DFT results

tetragonal V₅FeRu₄ [P4/mmm]; DFT-r2SCAN; formation energy: -0.26 eV/atom
SrP2O6 [P21]; DFT-r2SCAN; electron mass (along b): 0.48 m_e; electron mass (at 15° from a): 0.53 m_e; electron mass (at 15° from the normal to the ab plane): 0.54 m_e
tetragonal LiLaBiH [P4/nmm]; DFT-r2SCAN; mean Bader basin volume (Li): 4.0 Å³; mean Bader basin volume (La): 23.1 Å³; mean Bader basin volume (Bi): 48.6 Å³; mean Bader basin volume (H): 8.7 Å³
tetragonal Hg₂GeS₄ [I4̄]; DFT-r2SCAN; electron density of states mass: 0.19 m_e; effective density of conduction states at 300 K: 2.1e+18 per cm³; distance to the next conduction band: 1.61 eV; hole mass: 1.1 m_e; hole density of states mass: 3.3 m_e; effective density of valence states at 300 K: 1.5e+20 per cm³
InGa2N3 [Cmc21]; DFT-r2SCAN; r2SCAN gap without the coupling: 1.39 eV
tetragonal MgZrMoO₆ [P4₂nm]; DFT-r2SCAN; formation energy: -2.80 eV/atom
monoclinic Cs₃Ca₂CuCl₉ [C2/m]; r2SCAN+rVV10; calculated band gap: 0.60 eV
triclinic C₁₆H₄N₂S₂F₆ [P1̄]; DFT-HSE06; calculated band gap: 2.94 eV
hexagonal Tl₃AsSeS₃ [P6₃]; r2SCAN+rVV10; electrons per atom (filled shells, Tl 6s): 1.9; band centre from the valence band top (filled shells, Tl 6s): -3.98 eV; electrons per atom (filled shells, Tl 6p): 1.0; electrons per atom (filled shells, As 4s): 1.4; band centre from the valence band top (filled shells, As 4s): -12.56 eV; electrons per atom (filled shells, As 4p): 2.8
Ag3PdBr8 [R-3m]; DFT-HSE06; calculated band gap: 0.00 eV
Mn2AuN [P21/m]; DFT-r2SCAN; mean Bader basin volume (Mn): 10.3 Å³; mean Bader basin volume (Au): 20.9 Å³; mean Bader basin volume (N): 10.7 Å³
monoclinic Na₃GeTe₃ [P2₁/c]; r2SCAN+rVV10; electron density of states mass: 0.95 m_e; effective density of conduction states at 300 K: 2.3e+19 per cm³; distance to the next conduction band: 0.34 eV; hole mass: 1.8 m_e; hole density of states mass: 3.0 m_e; effective density of valence states at 300 K: 1.3e+20 per cm³